The reaction HfH* + 3 F* → Hf vacancy + HfHF3(g) at a top Hf atom (originally bonded to 6 F) on HfF₄ (amorphous) (1.39 nm² cell) was studied in RPBE//r²SCAN+rVV10 (remark: not checked against measurements; one site of one small amorphous model), where its ΔE_des of the etch product equals 0.57 eV.